Simulation summary

crystal  symmetry  system  method  surface energy [J/m²]
Cu2GeSe3(110)  No. 36  11.7 Å film  SevenNet-l3i5 (machine-learned potential)  0.3